First-principles data

When SrHfRu4Si4 [C2/m] is calculated with GGA-PBEsol, the lowest zone-centre optic mode frequency (negative when imaginary) is 52.44 1/cm.
We ran GGA-PBEsol on Mg<sub>2</sub>Cd<sub>2</sub>HgS<sub>5</sub> [R3m] and found that its lowest zone-centre optic mode frequency (negative when imaginary) is 24.04 1/cm.
We ran EAM (force field) on CoAgCu<sub>2</sub> [P4/mmm] and found that its lowest zone-centre optic mode frequency (negative when imaginary) is 86.81 1/cm.
We ran MACE-MPA-0 (machine-learned potential) on Co<sub>2</sub>Cu<sub>3</sub> [Immm] and found that its lowest zone-centre optic mode frequency (negative when imaginary) is 101.4 1/cm.
When Ga<sub>2</sub>CS [R3m] is calculated with PET-MAD-S 1.6 (machine-learned potential), the lowest zone-centre optic mode frequency (negative when imaginary) is 108.2 1/cm.
We ran PET-OMat-S (machine-learned potential) on MnFe<sub>3</sub> [C2/m] and found that its lowest zone-centre optic mode frequency (negative when imaginary) is 119.5 1/cm.
We ran PET-OMAD-S+D3(BJ) (machine-learned potential) on W2Mo2S7Se [Pm] and found that its lowest zone-centre optic mode frequency (negative when imaginary) is 82.80 1/cm.
When WMoN<sub>2</sub> [P3m1] is calculated with GGA-PBEsol, the lowest zone-centre optic mode frequency (negative when imaginary) is 92.73 1/cm.
We ran PET-MAD-S 1.6 (machine-learned potential) on Hf<sub>3</sub>C<sub>2</sub>N [C2/m] and found that its lowest zone-centre optic mode frequency (negative when imaginary) is 105.8 1/cm.
When PbSn3O8 [Cmmm] is calculated with SevenNet-0 (machine-learned potential), the lowest zone-centre optic mode frequency (negative when imaginary) is 89.03 1/cm.
We ran MACE-MPA-0+D3(BJ) (machine-learned potential) on K<sub>2</sub>Sn<sub>2</sub>AsSb [P3m1] and found that its lowest zone-centre optic mode frequency (negative when imaginary) is 37.77 1/cm.
When beta-tin nitride is calculated with GGA-PBE, the lowest zone-centre optic mode frequency (negative when imaginary) is 48.56 1/cm.
We ran PET-OMAD-S (machine-learned potential) on Ge<sub>3</sub>C [P3m1] and found that its lowest zone-centre optic mode frequency (negative when imaginary) is 43.62 1/cm.
We ran LDA on CaSiGe [R3m] and found that its lowest zone-centre optic mode frequency (negative when imaginary) is 157.9 1/cm.
We ran MACE-MPA-0 (machine-learned potential) on FeCoSi<sub>4</sub> [R-3m] and found that its lowest zone-centre optic mode frequency (negative when imaginary) is 91.95 1/cm.
We ran PET-OMat-S (machine-learned potential) on Mn<sub>2</sub>NiAuSb<sub>2</sub> [R3m] and found that its lowest zone-centre optic mode frequency (negative when imaginary) is 54.87 1/cm.
We ran GGA-PBEsol on PtNiGeSi [Pmm2] and found that its lowest zone-centre optic mode frequency (negative when imaginary) is 126.3 1/cm.
When CdMnS<sub>2</sub> [Pmn2<sub>1</sub>] is calculated with GGA-PBE, the lowest zone-centre optic mode frequency (negative when imaginary) is 46.13 1/cm.
When CdHgSeTe [P3m1] is calculated with PET-MAD-S 1.6 (machine-learned potential), the lowest zone-centre optic mode frequency (negative when imaginary) is 28.13 1/cm.
When TaNbAs<sub>4</sub> [Cm] is calculated with GGA-PBEsol, the lowest zone-centre optic mode frequency (negative when imaginary) is 128.0 1/cm.
When MoSeTe [P6<sub>3</sub>mc] is calculated with PET-OMAD-S+D3(BJ) (machine-learned potential), the lowest zone-centre optic mode frequency (negative when imaginary) is 38.15 1/cm.
When In2TeSe [R3m] is calculated with PBE+D3(BJ), the lowest zone-centre optic mode frequency (negative when imaginary) is 35.70 1/cm.
We ran GGA-PBE on WGeSi [Cmcm] and found that its lowest zone-centre optic mode frequency (negative when imaginary) is 122.1 1/cm.
When TiMoC [P3m1] is calculated with PET-OMat-S (machine-learned potential), the lowest zone-centre optic mode frequency (negative when imaginary) is 194.0 1/cm.
We ran GGA-PBE on FeTeS [Pmn2<sub>1</sub>] and found that its lowest zone-centre optic mode frequency (negative when imaginary) is 120.5 1/cm.
We ran PET-OMat-S (machine-learned potential) on InBP2 [P3m1] and found that its lowest zone-centre optic mode frequency (negative when imaginary) is 102.6 1/cm.
When Zn<sub>5</sub>S<sub>3</sub>SeTe [Imm2] is calculated with PET-OMat-S (machine-learned potential), the lowest zone-centre optic mode frequency (negative when imaginary) is 46.84 1/cm.
When TiRuO<sub>4</sub> [P-42<sub>1</sub>m] is calculated with MACE-MPA-0 (machine-learned potential), the lowest zone-centre optic mode frequency (negative when imaginary) is 90.61 1/cm.
When PtS<sub>2</sub> (platinum disulfide) [P-3m1] is calculated with PET-OMat-S+D3(BJ) (machine-learned potential), the lowest zone-centre optic mode frequency (negative when imaginary) is 290.8 1/cm.
We ran PET-OMat-S (machine-learned potential) on CoAuIn<sub>2</sub>Al<sub>2</sub> [R-3m] and found that its lowest zone-centre optic mode frequency (negative when imaginary) is 77.61 1/cm.
We ran PET-OMAD-S (machine-learned potential) on Sn<sub>3</sub>GeSi<sub>2</sub> [Imm2] and found that its lowest zone-centre optic mode frequency (negative when imaginary) is 45.42 1/cm.
We ran GGA-PBE on ScCuP2 [P4/nmm] and found that its lowest zone-centre optic mode frequency (negative when imaginary) is -128.4 1/cm.